Within DFT-LDA, Co3Ge in Fm-3m is found to have a calculated band gap of 0.0 eV.